| Crystal | Space group | System | Functional | Remark | Work function [eV] |
|---|---|---|---|---|---|
| IrCu | C2/m | (100) slab, 17.1 Å thick film | MS-B86bl | - | 5.14 |
| ZrIrAs | P-62m | (10-10) surface, 17.0 Å film | DFT-HSE06 | - | 3.63 |
| TaW₃Mo₄ | Immm | (010) slab, 11.2 Å thick film | r2SCAN+SOC | - | 4.70 |
| VCoNi₂Si₅ | Imm2 | (100) slab, 7.6 Å thick film | r2SCAN+rVV10 | - | 4.81 |
| RuCo₃ | P3̄m1 | (101̄0) slab, 6.7 Å thick film | DFT-PBEsol | - | 4.88 |
| CoCu₂Al₃ | P3m1 | (112̄0) slab, 5.4 Å thick film | r2SCAN+rVV10 | - | 4.32 |
| Zr₂PtGa₂ | P4/mbm | (100) slab, 13.0 Å thick film | DFT-r2SCAN | - | 3.64 |
| CaScZnGa | F4̄3m | (110) slab, 12.2 Å thick film | r2SCAN+SOC | - | 3.37 |
| Ag₂HfCl₆ | - | Pb-for-Ag substitution in a sheet, 1 out of 8 | DFT-r2SCAN | - | 3.85 |
| FeZn₂ | I4₁/amd | (001) slab, 21.8 Å thick film | DFT-HSE06 | doubtful | 4.29 |
| Ti₂Ni₃Si₄ | P3̄m1 | (112̄0) slab, 5.7 Å thick film | HSE12s | - | 4.45 |
| Ti₄CuAl₃ | R3m | (112̄0) slab, 7.1 Å thick film | DFT-PBEsol | - | 3.67 |
| Rb₂PdH₂ | I4/mmm | (100) slab, 10.6 Å thick film | DFT-r2SCAN | doubtful | 2.30 |
| CaZnGa₃ | - | film with its surfaces parallel to the (100) planes, roughly 8 Å in thickness, outermost Ca sites occupied by Mg | DFT-r2SCAN | doubtful | 4.27 |
| PdCuGa | I4mm | (100) slab, 7.7 Å thick film | BEEF-vdW | - | 4.65 |
| CoCu₃Al₆ | P3m1 | (112̄0) slab, 6.1 Å thick film | DFT-HSE06 | - | 4.60 |